First-principles data

Q: What does r²SCAN+rVV10 give for an O atom (in C8H19HfN2O2; bonded to C and Hf; one of 2 alike) of the adsorbed product of the step O-Hf(NEtMe)3* + AcOH → O-Hf(NEtMe)2(OAc)* + HNEtMe (earlier: Hf(NEtMe)4 binds at O-H and loses NEtMe as HNEtMe) on α-cristobalite SiO<sub>2</sub>(101) with 4.9 Q³ silanols/nm² (surface coverage 0.61 nm⁻²) (remark: the product may have lower forms)?
A: The O–C bond length is 1.26 Å, the O–Hf bond length is 2.27 Å and the height h above the top non-H atom of the adsorbate-free slab is 2.7 Å.